Calculated properties

At the MACE-MPA-0 (machine-learned potential) level, orthorhombic NbZrMo₂Si₈ (Amm2, no. 38) (remark: doubtful: it relaxed to a cell whose proportions differ from the given one's by over 8%) shows a formation energy of -0.35 eV per atom.

At the PET-OMAD-S (machine-learned potential) level, tetragonal Zn₅S₂SeTe₂ (I-4m2, no. 119) shows a formation energy of -0.59 eV per atom.

According to DFT-PBE, Mg9Sm11Fe4 (Cmmm) has a formation energy of 0.00 eV per atom.

According to DFT-PBE, TiVO4 (I-4m2) (started as I-4m2) has a formation energy of -2.68 eV per atom.